CuBeAuGeTe4 (I-4), temperature: 300 by Boltzmann equation in r2SCAN+rVV10 => average κL at 300 K (BTE, r2SCAN) 2.11 W m⁻¹ K⁻¹, κ_lat along the lowest-conductivity axis (T = 300 K, BTE, r²SCAN) 1.60 W m⁻¹ K⁻¹, ratio of κL in the most conductive direction to that in the least conductive at 300 K (Boltzmann transport, r²SCAN) 1.47, average frequency-normalised phonon linewidth at 300 K (Boltzmann transport, r2SCAN) 2.43 %, fraction of the phonon thermal conductivity carried by interband tunneling at 300 K (r2SCAN BTE) 3.14 %
ZnGaPS (P3m1), temperature: 300, grain: 20 by Boltzmann equation in r2SCAN => average κL at 300 K (BTE, r2SCAN) 29.32 W m⁻¹ K⁻¹, κ_lat along the lowest-conductivity axis (T = 300 K, BTE, r²SCAN) 25.37 W m⁻¹ K⁻¹, ratio of κL in the most conductive direction to that in the least conductive at 300 K (Boltzmann transport, r²SCAN) 1.23, average frequency-normalised phonon linewidth at 300 K (Boltzmann transport, r2SCAN) 1.29 %, fraction of the phonon thermal conductivity carried by interband tunneling at 300 K (r2SCAN BTE) 0.94 %, mean phonon thermal conductivity κph at 300 K and 20 nm grain size calculated with the r2SCAN functional 4.03 W m⁻¹ K⁻¹
orthorhombic ZnSiN2 (Pna21), temperature: 300 by Boltzmann equation in r2SCAN => average κL at 300 K (BTE, r2SCAN) 55.51 W m⁻¹ K⁻¹, lattice thermal conductivity along the least conductive direction at 300 K (r2SCAN) 51.1 W m⁻¹ K⁻¹, ratio of κL in the most conductive direction to that in the least conductive at 300 K (Boltzmann transport, r²SCAN) 1.17, average frequency-normalised phonon linewidth at 300 K (Boltzmann transport, r2SCAN) 0.76 %, fraction of the phonon thermal conductivity carried by interband tunneling at 300 K (r2SCAN BTE) 0.40 %
GaAsO4 (Cmmm), temperature: 300, grain: 20 by Boltzmann equation in r2SCAN => average κL at 300 K (BTE, r2SCAN) 30.90 W m⁻¹ K⁻¹, κ_lat along the lowest-conductivity axis (T = 300 K, BTE, r²SCAN) 13.15 W m⁻¹ K⁻¹, ratio of κL in the most conductive direction to that in the least conductive at 300 K (Boltzmann transport, r²SCAN) 3.13, average frequency-normalised phonon linewidth at 300 K (Boltzmann transport, r2SCAN) 1.09 %, fraction of the phonon thermal conductivity carried by interband tunneling at 300 K (r2SCAN BTE) 0.89 %, mean phonon thermal conductivity κph at 300 K and 20 nm grain size calculated with the r2SCAN functional 10.5 W m⁻¹ K⁻¹